{"compound": "Cl-terminated Si(100)-(2×1) (one Cl per dimer atom)", "system": "S atom (in F2S, which has no bond to the surface; bonded to 2 F) of reacted SF4 (split into F2S (with no bond to the surface) and 2 × F (on Si)), coverage 0.85 per nm²", "method": "r2SCAN+rVV10", "remark": "other products may be lower", "bond length S-F [Å]": 1.60, "height above the adsorbate-free surface's top heavy atom [Å]": 1.6}